RPBE run on Hf monomer at a close-packed step on Nb(110) (remark: the same calculation in r2SCAN+rVV10 missed its lab check on metal adatoms; the slab's magnetism may be an artefact) finished: adsorption energy at the step's foot, from the free atom (negative if bound) = -5.881 eV
RPBE run on lone Bi adatom at a square-microfaceted A step on Al(111) (remark: the same calculation in r2SCAN+rVV10 missed its lab check on metal adatoms) finished: adsorption energy at the step's foot, from the free atom (negative if bound) = -2.750 eV